crystal  system  method  remark  ¹⁷O QCC (C_Q) [MHz]
underdense amorphous InGaZnO4 of density 5.53 g/cm³  O atom (bonded to 2 Ga and 1 Zn at 1.82 to 1.97 Å), quenched sample no. 1, free of defects  HSE06 on r2SCAN geometries  such values missed their lab check; a learned potential made the glass  5.75